Simulation summary

Within HSE06-D3//r2SCAN+rVV10, Ru(EtCp)2 adsorbed on hydroxylated hexagonal La2O3(0001), with 10.0 OH per nm² (coverage 0.83 per nm², intact) (remark: not checked against measurements; one of several forms of this termination; the surface is metastable, as it has a lower form) is found to have an E_slab+ads − E_slab − E_ads,free of -1.24 eV.

C_O–V_O in polar orthorhombic hafnia in No. 29 (charge +1, spin 1/2, on the O site with 4 Hf at a mean 2.18 Å and the O site with 4 Hf at a mean 2.18 Å, about C1 symmetry, nucleus: Hf with 7 O at 2.02 to 2.25 Å, 4.45 Å from the atom with the most spin) was studied in PBEsol on HSE06 geometries (remark: this charge is never the stable one; the electron may be partly the host's own; the isotropic part lacks core polarization), where its ¹⁷⁷Hf Fermi contact hyperfine interaction equals 21.2 MHz and its axial part (A∥ − A_iso)/2 of the ¹⁷⁷Hf hyperfine tensor equals 1.92 MHz.